Compound & Space group & Case & Method & Remark & Result \\
\hline
NiSi(010) (clean surface, Pnma indexing, b = shortest axis) & - & C atom (bonded to 2 H and 2 C; one of 2 alike) of intact adsorbed BuSH, 0.89 nm⁻² coverage & r2SCAN on r2SCAN+rVV10 geometries & the thin slab distorts; the surface is metastable, as it has a lower form; at best metastable, as a reacted form is lower; the hole is probably overscreened in this small cell & Bader atomic charge q(C) in the core-hole final state, hole charge counted -1.06 e; ΔN_Bader of the adsorbate (core-hole state minus ground state, overestimates charge transfer) 0.32 \\
bare Ir(111) & - & surface Ir atom (bonded to 9 Ir, and to Cl of the adsorbate; 0.1 Å above the adsorbate-free surface's top heavy atom) beside intact adsorbed SiMe2Cl2, coverage 0.98 per nm² & r2SCAN on r2SCAN+rVV10 geometries & at best metastable, as a reacted form is lower & ground-state QTAIM charge of Ir 0.02 e; Bader atomic charge q(Ir) in the core-hole final state, hole charge counted -0.13 e \\
alpha-gallium nitride & - & F in an interstitial position next to Sc incorporated on the Ga sublattice, net spin moment: 0 μB for charge +1, 1 μB for charge 0 & r2SCAN & the same atoms are lower as another defect; one charge is never the lowest (negative U); one vibration describes it poorly; one charge would lose its carrier to a band; such barriers missed their lab check, and real ones can be far lower & classical hole-capture energy barrier from the crossing of the configuration-coordinate curves, initial charge 0 0.68 eV \\
anatase TiO2 & I41/amd & F on O's site next to Mg on Ti's site, charge 0, spin 1/2, about C2v symmetry, nucleus: O with 2 Ti at 2.07 Å and 1 Mg at 2.17 Å, with the most spin & r2SCAN on HSE06 geometries & this charge is never the stable one; in a test radical the isotropic part was over 25% off the all-electron value & isotropic ¹⁷O HFCC -98.4 MHz; ¹⁷O dipolar hyperfine coupling T (A∥ = a_iso + 2T) -124 MHz \\
monoclinic hafnium oxide & P2_1/c, No. 14 & Mg incorporated on the Hf sublattice next to In incorporated on the Hf sublattice, ground-state structure at each charge state q & HSE06 & the pair may not be bound; not checked against measurements & relaxation volume ΔV_rel of the -3 charge state, Fermi energy at the valence band edge 6.1 Å^3; relaxation volume for q = -3, E_F at the CBM 6.0 Å^3; sensitivity of the defect formation energy to biaxial tensile strain in the (001) plane, charge state -3, electron chemical potential at the VBM -154 meV/%; ∂E_form/∂ε for [100] uniaxial loading with free lateral relaxation, tensile strain positive, charge -3, Fermi energy at the VBM -146 meV/% \\
α-cristobalite SiO2(101) surface with 4.9 single silanol groups/nm² & - & reaction O-H* + Ge(OMe)4 → O-Ge(OMe)3* + MeOH (first ligand exchange), computational cell spanning 1.63 nm^2 & r2SCAN+rVV10 & - & zero-point energy correction to the activation barrier from the adsorbed state -0.07 eV; change in zero-point energy from the separated reactants to the transition state -0.06 eV; ZPE correction to the pre-reaction adsorption energy 0.01 eV; change in zero-point energy from isolated reactants to isolated products -0.01 eV \\
β-gallium oxide & - & F incorporated on the O sublattice next to Ca incorporated on the Ga sublattice, charge +1, spin 1/2, on the O site with 3 Ga at a mean 1.91 Å and the Ga site with 6 O at a mean 2.00 Å, about C1 symmetry, nucleus: Ga with 6 O at 1.93 to 2.07 Å, 2.07 Å from the atom with the most spin & r2SCAN on HSE06 geometries & - & e²qQ/h for ⁶⁹Ga 12.6 MHz; site spin magnetisation (Voronoi-cell integration) -0.006 electrons \\
gas-phase oxidative addition Rh(C2H4)Cp + HBr → RhH(C2H4)CpBr & - & - & ωB97X-D3(BJ) & - & q_Hirshfeld(Rh) in the product 0.35 e \\
aqueous conversion of [MnI(H2O)5]⁺ (octahedral, sextet) to [MnI(H2O)4]⁺ (trigonal bipyramidal, sextet) & - & liquid water as the balancing species & LC-ωPBE-D3(BJ)/SMD//B3LYP-D4 with no outer waters & not checked against measurements & change in standard Gibbs free energy at 25 °C 8.7 kJ/mol \\
TiB2 (titanium diboride) & P6/mmm, No. 191 & AlB2-type, (0001)[1-100] shear, other stress components relaxed & r2SCAN & - & volumetric strain at a shear strain of 1.4% 0.0 %; volumetric strain at a shear strain of 3.5% 0.1 %; volumetric strain at a shear strain of 7% 0.6 %; volumetric strain at a shear strain of 10.5% 1.4 %; volumetric strain at a shear strain of 14% 2.4 %; volumetric strain at a shear strain of 17.5% 3.6 % \\
silicon-I & - & F in an interstitial position next to C on a lattice site, net spin moment: 0 μB for charge +1, 1 μB for charge 0 & DD-r2SCAN & one charge is never the lowest (negative U); from an extrapolated curve; such barriers missed their lab check, and real ones can be far lower & classical electron-capture energy barrier from the crossing of the configuration-coordinate curves, initial charge +1 0.03 eV; classical hole-capture energy barrier from the crossing of the configuration-coordinate curves, initial charge 0 0.44 eV \\
polar orthorhombic (Pca21) HfO2 with Lu on 6.25% of the cation sites and compensating vacancies on 1.56% of the O sites & - & (111) film at +2% biaxial strain, one quasi-random Hf30Lu2O63 cell, uniform polarization reversal with oxygen crossing the cation planes, through Pbcm & r2SCAN+rVV10 & - & mean anion travel with respect to the cation sublattice 0.749 Å; path-averaged effective charge of an anion -2.03 e \\
the aqueous oxidation of the Si-H bond of Si(SiH3)3-H (a cluster model of silicon) by H2O2 & - & 1 further explicit water, etchant at 1 mol/L, multistep oxidation & ωB97M-V/SMD//B3LYP-D4 & this method missed its lab check & gas-phase electronic energy component of the Gibbs free energy of activation at 25 °C 136.9 kJ/mol; contribution of implicit solvation to the free energy of activation at 25 °C -25.4 kJ/mol; vibrational zero-point term in the activation Gibbs energy at T = 25 °C -1.9 kJ/mol; finite-temperature enthalpy correction to the Gibbs free energy barrier (without ZPVE) at 25 °C -0.1 kJ/mol; −TΔS‡ at 25 °C 48.2 kJ/mol \\
α-alumina & - & La incorporated on the Al sublattice next to C incorporated on the O sublattice, charge -1, spin 1/2, about C1 symmetry, nucleus: C with 3 Al at 1.89 to 1.96 Å and 1 La at 2.32 Å, part of the defect and with the most spin & r2SCAN on HSE06 geometries & in a test radical the isotropic part was over 25% off the all-electron value & isotropic ¹³C hyperfine coupling constant 93.1 MHz; axial component b of the carbon-13 hyperfine tensor (A∥ = a + 2b) 66.4 MHz \\
clean Ru(0001) surface & - & surface Ru atom (bonded to 9 Ru, and to N of the adsorbate; 0.2 Å above the adsorbate-free surface's top heavy atom) beside intact adsorbed Hf(NEt2)4, 0.63 nm⁻² coverage & PBEsol ΔSCF on r2SCAN+rVV10 geometries & its lab check passed, but had no case like this & BE(Ru 3d5/2) relative to the Fermi edge with single-line experimental calibration 279.79 eV; Ru 3d5/2 CLS relative to the substrate component -0.20 eV \\
Ge at the W Σ3 (112) symmetric tilt GB with [1-10] tilt axis (bcc) & - & 0.74 nm² per solute atom & PBEsol & the same calculation in r2SCAN missed its lab check & min E_seg vs. substitutional solute in bulk W (E_seg < 0: segregation favored) -0.42 eV \\
amorphous In-Zn-O with In:Zn = 2:1 & - & In atom (bonded to 5 O; 3.92 Å from the defect) at an O vacancy holding one H (charge +1; as H on metal; the missing O was bonded to 2 In and 2 Zn; nearest metals Zn at 2.2 Å, Zn at 2.3 Å, In at 2.3 Å, In at 2.6 Å and In at 3.0 Å) & r2SCAN & not checked against measurements; a learned potential made the glass; without the cell's charged background, about 0.2 eV higher per unit of positive charge; with the core hole its sign may differ & initial-state In 1s core-level binding energy shift relative to the In average in the defect-free film 0.05 eV; initial-state contribution to the In 1s binding energy shift, referenced to the same atom with no defect present 0.13 eV \\
reaction Ni(CH2CHCH2)(Cp)* → Ni(CH2CHCH2)* + (Cp)* on Al/Ni-terminated NiAl(110) precovered with 5.3 CH3 per nm² & - & periodic surface cell of 0.94 square nanometres & harmonic transition-state theory on optB88-vdW//rev-vdW-DF2 & the same calculation in rev-vdW-DF2 missed its lab check on clean surfaces' barriers; the saddle has no imaginary mode on a rigid slab; a lower path may have been missed; DFT didn't follow the whole path; may be too fast, as any rise to the separated fragments isn't counted & 200 °C forward rate constant, log10(k/s⁻¹) 0.6; 300 °C forward rate constant, log10(k/s⁻¹) 2.7; 400 °C forward rate constant, log10(k/s⁻¹) 4.1; log10 of the probability of reaction per impinging gas molecule at 300 °C, provided the layer does not block it -7.2 \\
oxidative attack of H2O2 on the Si–Si bond of the SiGe model cluster SiF3-Si(SiH3)2GeH3 in aqueous solution & - & stepwise oxidation mechanism, 3 additional explicit waters, etchant concentration 1 mol/L & PBE0-D3(BJ)/SMD//B3LYP-D4 & this method missed its lab check; the change with temperature is unreliable & log₁₀(k_TST/s⁻¹) per bond (80 °C, [etchant] = 1 M) 4.9 \\
Hf at the coincidence-site interface formed by joining Mo(110) to Ru(0001) & - & 1.05 nm² of interface per solute atom, supercell with 15:16 surface cells, rotation angle 24.7°, in-plane strains in Ru of 3% and 0.9% & PBEsol & the same calculation in r2SCAN missed its lab check; an idealized interface, with no sites tried inside the Ru & free-surface minus interface segregation energy per solute atom (Rice-Wang, negative = embrittling), with the solute on the Ru fracture surface 0.05 eV \\
AlSb (aluminum antimonide) & F-43m, No. 216 & Pd incorporated on the Al sublattice & DD-RSH-CAM & spin-orbit coupling matters here, and is left out; less sure for a partly filled d or f shell; a charge may not be stable & ε(−3/−2) − E_v 1.68 eV; E_c − ε(−3/−2) 0.11 eV \\
electron attachment to an isolated Zr(GeH3)Cl3 molecule with dissociation into neutral ZrCl3 and the GeH3⁻ anion & - & - & CCSD(T)//ωB97X-D3(BJ) & not checked against measurements & thermodynamic threshold energy at 0 K 0.76 eV \\
monoclinic zirconia & P2_1/c, No. 14 & Co_i diffusion, path: the lowest for long-range travel within one plane, charge +3 & r2SCAN & a change of spin could lower the barrier; a rival form or path lies close; not checked against measurements & migration volume ΔV_m = ∂E_m/∂P 18.0 Å^3 \\
amorphous Ga-Zn oxide (Ga:Zn = 1:1) & - & O atom (bonded to 3 Ga; 3.16 Å from the defect) at interstitial H (charge +1; as a hydroxyl; nearest metals Ga at 2.4 Å, Zn at 2.6 Å, Zn at 2.6 Å, Ga at 2.6 Å and Zn at 2.7 Å) & r2SCAN & such values missed their lab check; a learned potential made the glass & oxygen-17 quadrupolar coupling C_Q 6.07 MHz; quadrupole asymmetry parameter η 0.39 \\